Computed values

| Crystal | Space group | experiment | Theory | Bulk modulus [GPa] |
|---|---|---|---|---|
| BN | Fm-3m, no. 225 | BN (4-coordinate): bulk modulus = 369 GPa | rev-vdW-DF2 | 383 |
| Al3Sb2As | P3m1 | - | PET-MAD-S 1.6 (machine-learned potential) | 55 |
| ScBi2FeO6 | R3 | - | SevenNet-0 (machine-learned potential) | 79 |
| W5Mo2 | Fmmm, no. 69 | - | SevenNet-0 (machine-learned potential) | 290 |